Simulation summary

Q: What does GGA-PBEsol give for Ga2InPAs2(100) surface [Imm2] (thickness t = 4.1 Å)?
A: The calculated smallest direct gap is 1.733 eV.

Q: What does r2SCANh give for YLa3O6 [P3m1]?
A: The calculated smallest direct gap is 5.237 eV.

Q: What does HSE give for Cd5Se2Te3 [Cm]?
A: The calculated smallest direct gap is 1.215 eV.

Q: What does GGA-PBE give for the (11-20) surface of InYAl2N4 [P3m1] (5.1 Å film)?
A: The calculated smallest direct gap is 0.800 eV.

Q: What does PBE+D3(BJ) give for GeSiO4(100) surface [Pmn21] (thickness t = 8.4 Å)?
A: The calculated smallest direct gap is 0.986 eV.

Q: What does WC give for rutile TiO2(001) surface [P42/mnm] (thickness t = 4.5 Å)?
A: The calculated smallest direct gap is 1.373 eV.
As measured, bulk TiO2 (rutile, P42/mnm) has a smallest direct gap of 3.2 eV.

Task: estimate the HSE03 result for SnTiHf2S8 [Pm].
Answer: calculated smallest direct gap 1.239 eV

Q: What does HSE06@PBE give for In4Te2SeS [Pm]?
A: The calculated smallest direct gap is 0.784 eV.

Q: What does HSE06@PBE give for wurtzite SiC(10-10) surface (d_slab = 8.0 Å, hydrogen termination)?
A: The calculated smallest direct gap is 4.226 eV.
In experiments on bulk SiC (3C, F-43m), the smallest direct gap is 5.8 eV (X5v-X1c critical point transition, assigned with band calculation, reflectivity).

Task: estimate the HSE06@PBE result for SnSSe [C2/m].
Answer: calculated smallest direct gap 1.683 eV

Q: What does LDA give for ZnTl2GeSe4 [I-42m] (remark: doubtful: the gap is so narrow that the bands may be crossed or inverted)?
A: The calculated smallest direct gap is 0.136 eV.

Q: What does rSCAN give for chalcopyrite BeSiN2(110) surface [I-42d] (thickness t = 7.2 Å)?
A: The calculated smallest direct gap is 3.004 eV.

Q: What does HSE06@PBE give for Al3As2Bi(100) surface [I-4m2] (thickness t = 10.4 Å)?
A: The calculated smallest direct gap is 1.361 eV.

Task: estimate the GGA-PBEsol result for thortveitite-type Mg2As2O7(110) surface (thickness t = 10.2 Å).
Answer: calculated smallest direct gap 3.506 eV

Task: estimate the GGA-PBE result for a sheet of BiSbTe3 [P2/m] (2 layers).
Answer: calculated smallest direct gap 0.493 eV

Task: estimate the PBE0@PBE result for scheelite-type NaO4I(001) surface [I41/a] (thickness t = 11.7 Å).
Answer: calculated smallest direct gap 5.073 eV